Task: estimate the r²SCAN+rVV10 result for the (100) Sc2SbTe surface (P4/mmm) (top layer a half-occupied layer of ScSb, then ScTe).
Answer: surface energy γ 0.91 J m-2

Task: estimate the r2SCAN result for the (10-10) ZrPtGa surface (P-62c) (top layer Zr, then Zr and 2 Pt).
Answer: WF 3.96 eV

Task: estimate the r2SCAN result for Mg incorporated on the Zr sublattice next to Ge incorporated on the Zr sublattice in baddeleyite (ZrO2).
Answer: trap level E_t − E_v (2-/4-) 3.33 eV

Task: estimate the r2SCAN result for the (211) ThB4 surface (P4/mbm) (top layer B, then B and ThB4).
Answer: displacement of surface boron atoms away from the middle of the slab -0.08 Å

Q: What does DD-RSH-CAM give for interstitial H in InAlO3 (P6_3/mmc)?
A: The trap level E_t − E_v (+/-) is 4.93 eV and the trap depth E_c − E_t (+/-) is 0.62 eV.

Q: What does r²SCAN with HSE06 band edges give for Si vacancy in BaSiO3 (P212121) (in the growth that favours it most)?
A: The ΔE_f(q = -4) with the Fermi energy at the VBM is 18.49 eV.

Task: estimate the r²SCAN+U result for the (100) TiTaO4 surface (I4_1md) (top layer O, then TiTaO2).
Answer: surface energy γ 1.04 J m-2

Q: What does r²SCAN with HSE06 band edges give for N incorporated on the O sublattice in ordered Mg0.5Zn0.5O (P3m1) (site 1a at 0 0 0.61, in the growth that favours it most)?
A: The defect formation enthalpy with the Fermi energy at midgap is 2.62 eV.

Task: estimate the r²SCAN with HSE06 band edges result for interstitial Cu in wurtzite BeTe (P6_3mc).
Answer: emission bandwidth at 300 K for hole capture by a center of charge 0 0.26 eV

Task: estimate the r2SCAN result for the (110) surface of L12 ScIr3 (Pm-3m) (ending in half a plane of Ir over ScIr).
Answer: half the trace of the surface stress tensor (tensile positive) 2.3 N/m

Task: estimate the r2SCAN result for Nb and Sn on each other's sites in SnNbS2 (P63/mmc) (charge: 0).
Answer: formation energy of a close antisite pair 5.37 eV

Q: What does r²SCAN with HSE06 band edges give for S vacancy in BaRh2Ge4S6 (Pbca) (site 8c at 0.0 0.55 0.0)?
A: The emission bandwidth at 300 K for hole capture by a center of charge -2 is 0.30 eV.